Formula  System  Theory  Remark  Result
scission of surface-bound Ni(C₂H₅)Cl into surface-bound NiCl and C₂H₅ on Ni(111)  -  harmonic transition-state theory on optB88-vdW//rev-vdW-DF2  the same calculation in rev-vdW-DF2 missed its lab check on barriers  log10(k_f/s⁻¹) at 200 °C 7.6; log10(k_f/s⁻¹) at 300 °C 8.5; log10(k_f/s⁻¹) at 400 °C 9.1; base-10 logarithm of the per-site reverse rate constant in s⁻¹ at 300 °C and unit coverages 11.8
the reaction WOF4* + Si* → WOF3* + SiF* on W(110)  -  harmonic transition-state theory on rev-vdW-DF2  this method missed its lab check on barriers  common logarithm of the rate constant of the forward reaction in s⁻¹ per site, at 200 °C and unit coverages 8.6; common logarithm of the rate constant of the forward reaction in s⁻¹ per site, at 300 °C and unit coverages 9.4; common logarithm of the rate constant of the forward reaction in s⁻¹ per site, at 400 °C and unit coverages 9.9; base-10 logarithm of the per-site reverse rate constant in s⁻¹ at 300 °C and unit coverages -0.2
BH₂OC(CH₃)(CHC(CH₃)(O))(ads) → BHOC(CH₃)(CHC(CH₃)(O))(ads) + H(ads) on Ru(10-15)  -  harmonic transition-state theory on rev-vdW-DF2  this method missed its lab check on barriers  log10(k_f/s⁻¹) at 200 °C 12.9; log10(k_f/s⁻¹) at 300 °C 13.0; log10(k_f/s⁻¹) at 400 °C 13.1; base-10 logarithm of the per-site reverse rate constant in s⁻¹ at 300 °C and unit coverages 9.0; log10 of the reactive sticking coefficient at 300 °C 0.0
decomposition of adsorbed Mo(NH₂)(HF)F₃ to adsorbed Mo(NH₂)F₃ and HF over the Mo/N-terminated (001) surface of β-Mo₂N  -  harmonic transition-state theory on rev-vdW-DF2  this method missed its lab check on barriers  log10(k_f/s⁻¹) at 200 °C 11.3; log10(k_f/s⁻¹) at 300 °C 11.6; log10(k_f/s⁻¹) at 400 °C 11.7
reaction Ir(MeCp)(chd)* + H* → Ir(chd)* + MeCpH* on Ir(211)  MeCpH: 1-methylcyclopentadiene, chd: 1,3-cyclohexadiene  harmonic transition-state theory on RPBE//rev-vdW-DF2  the saddle is only one stage's, and another may be higher; DFT didn't follow the whole path  common logarithm of the rate constant of the forward reaction in s⁻¹ per site, at 200 °C and unit coverages -14.1; common logarithm of the rate constant of the forward reaction in s⁻¹ per site, at 300 °C and unit coverages -9.4; common logarithm of the rate constant of the forward reaction in s⁻¹ per site, at 400 °C and unit coverages -6.1; base-10 logarithm of the per-site reverse rate constant in s⁻¹ at 300 °C and unit coverages -20.0
dissociation of adsorbed SiHCl₃ into SiHCl₂* and Cl* on Si-terminated TaSi₂(10-12)  -  harmonic transition-state theory on r2SCAN+rVV10//rev-vdW-DF2  the same calculation in rev-vdW-DF2 missed its lab check on barriers; a lower path, on which other bonds change too, may exist  log10(k_f/s⁻¹) at 200 °C 6.5; log10(k_f/s⁻¹) at 300 °C 7.4; log10(k_f/s⁻¹) at 400 °C 8.1; base-10 logarithm of the per-site reverse rate constant in s⁻¹ at 300 °C and unit coverages -1.3; log10 of the reactive sticking coefficient at 300 °C -5.3
scission of surface-bound Mo(PF₂)₂(PF₃)₂ into surface-bound Mo(PF₂)₂(PF₃) and PF₃ on Mo(110)  -  harmonic transition-state theory on RPBE//rev-vdW-DF2  only an estimate, as no saddle converged  log10(k_f/s⁻¹) at 200 °C 6.2; log10(k_f/s⁻¹) at 300 °C 7.5; log10(k_f/s⁻¹) at 400 °C 8.5
cyclo[CH(SiCl₂)CHCHCHCH]* → Cp(ads) + SiCl₂* on the Si-terminated (111) surface of NiSi₂  -  harmonic transition-state theory on r2SCAN+rVV10//rev-vdW-DF2  the same calculation in rev-vdW-DF2 missed its lab check on barriers; a much lower path may exist  log10(k_f/s⁻¹) at 200 °C -3.9; log10(k_f/s⁻¹) at 300 °C -0.7; log10(k_f/s⁻¹) at 400 °C 1.5; base-10 logarithm of the per-site reverse rate constant in s⁻¹ at 300 °C and unit coverages 4.8
reaction CH* → C* + H* on Si-terminated C49-TiSi2(021) (axes a < c < b)  -  harmonic transition-state theory on r2SCAN+rVV10//rev-vdW-DF2  the same calculation in rev-vdW-DF2 missed its lab check on barriers  log10(k_f/s⁻¹) at 200 °C -3.3; log10(k_f/s⁻¹) at 300 °C -0.5; log10(k_f/s⁻¹) at 400 °C 1.6; base-10 logarithm of the per-site reverse rate constant in s⁻¹ at 300 °C and unit coverages 0.5
surface reaction Al(C₂H₅)₃Br* + TiBr₃* → Al(C₂H₅)₂Br* + Ti(C₂H₅)Br₃* on the Al-terminated γ-TiAl(110) surface  -  harmonic transition-state theory on rev-vdW-DF2  this method missed its lab check on barriers  common logarithm of the rate constant of the forward reaction in s⁻¹ per site, at 200 °C and unit coverages 8.1; common logarithm of the rate constant of the forward reaction in s⁻¹ per site, at 300 °C and unit coverages 8.7; common logarithm of the rate constant of the forward reaction in s⁻¹ per site, at 400 °C and unit coverages 9.1; base-10 logarithm of the per-site reverse rate constant in s⁻¹ at 300 °C and unit coverages 3.9
reaction Rh(acac)* + O* → Rh* + CH3C(O)2CHC(CH3)O* on Rh(211)  acac: acetylacetonate  harmonic transition-state theory on r2SCAN+rVV10//rev-vdW-DF2  the same calculation in rev-vdW-DF2 missed its lab check on barriers; the slab's lower magnetic state isn't used  common logarithm of the rate constant of the forward reaction in s⁻¹ per site, at 200 °C and unit coverages -4.2; common logarithm of the rate constant of the forward reaction in s⁻¹ per site, at 300 °C and unit coverages -1.2; common logarithm of the rate constant of the forward reaction in s⁻¹ per site, at 400 °C and unit coverages 0.8; base-10 logarithm of the per-site reverse rate constant in s⁻¹ at 300 °C and unit coverages 6.2
the reaction Ta(N(CH3)2)3(NH2)* → Ta(N(CH3)2)3* + NH2* on N-terminated ε-TaN(10-11)  -  harmonic transition-state theory on rev-vdW-DF2  this method missed its lab check on barriers; a much lower path may exist  log10(k_f/s⁻¹) at 200 °C 2.0; log10(k_f/s⁻¹) at 300 °C 4.3; log10(k_f/s⁻¹) at 400 °C 5.9; base-10 logarithm of the per-site reverse rate constant in s⁻¹ at 300 °C and unit coverages -2.4
splitting of cyclo[CH(SiI₂)CHCHCHCH]* into cyclopentadienyl* and SiI₂* on CsCl-type RuSi(110) with mixed Ru/Si termination  -  harmonic transition-state theory on RPBE//rev-vdW-DF2  -  log10(k_f/s⁻¹) at 200 °C 6.0; log10(k_f/s⁻¹) at 300 °C 7.5; log10(k_f/s⁻¹) at 400 °C 8.5; base-10 logarithm of the per-site reverse rate constant in s⁻¹ at 300 °C and unit coverages 11.8
the reaction CHNH* → CH* + NH* on Si-terminated hexagonal MoSi2(10-11)  -  harmonic transition-state theory on r2SCAN+rVV10//rev-vdW-DF2  the same calculation in rev-vdW-DF2 missed its lab check on barriers; the barrier may be too low, as DFT didn't follow the whole path  log10(k_f/s⁻¹) at 200 °C 1.3; log10(k_f/s⁻¹) at 300 °C 3.5; log10(k_f/s⁻¹) at 400 °C 5.0; base-10 logarithm of the per-site reverse rate constant in s⁻¹ at 300 °C and unit coverages -1.3
reaction cyclo[CCHCHCHCH]* → cyclo[CCCHCHCH]* + H* on Si-terminated ZrSi2(021) (axes c < a < b)  -  harmonic transition-state theory on r2SCAN+rVV10//rev-vdW-DF2  the same calculation in rev-vdW-DF2 missed its lab check on barriers  log10(k_f/s⁻¹) at 200 °C 6.4; log10(k_f/s⁻¹) at 300 °C 7.7; log10(k_f/s⁻¹) at 400 °C 8.5; base-10 logarithm of the per-site reverse rate constant in s⁻¹ at 300 °C and unit coverages 2.5
CH₃C* → CH₂C* + H* on Cu(111)  -  harmonic transition-state theory on rev-vdW-DF2  this method missed its lab check on barriers  log10(k_f/s⁻¹) at 200 °C 1.5; log10(k_f/s⁻¹) at 300 °C 3.4; log10(k_f/s⁻¹) at 400 °C 4.7; base-10 logarithm of the per-site reverse rate constant in s⁻¹ at 300 °C and unit coverages 5.0